Computed values

r2SCAN meta-GGA predicts that ZnSF (space group C2) has an average volume per atom of 19.8 Å³/atom. PBEsol+SOC predicts that A15 V3Au has an electronic density of states near the Fermi level (within about 0.2 eV) of 1.793 states/eV per atom. PET-OMAD-S (machine-learned potential) gives Sc3GaAl3Ge2 (space group P-62m) a min. optical phonon freq. at Γ (imag. as negative) of 76.49 1/cm. GGA-PBEsol gives monoclinic WO3 (space group P21/c) (-3% uniaxial strain along [100]) a min. optical phonon freq. at Γ (imag. as negative) of 33.74 1/cm. r2SCAN+D3(BJ) gives ordered NbSe0.5S1.5 (space group Cm) a calculated density of 4.933 g/cm^3, an average nearest-neighbor distance of 2.487 Å, a lattice parameter a of 11.68 Å, a lattice parameter b of 6.728 Å, a c of 7.281 Å and a conventional-cell β of 121.8 °. GGA-PBEsol gives CdTlAsSe (space group R3m) a K_0 of 48 GPa. GGA-PBEsol predicts that Ag2CdSnBr6 (space group R3) (on the lattice of Na2CdSnBr6) has a static k value of 24.4. HSE06 hybrid DFT predicts that NaAgYInI6 (space group R3) has a harmonic mean of the directional hole effective masses of 1.692 mₑ and a Na2YInI6–Ag2YInI6 mixing energy (R3 endmembers as reference) of 0.080 meV atom⁻¹.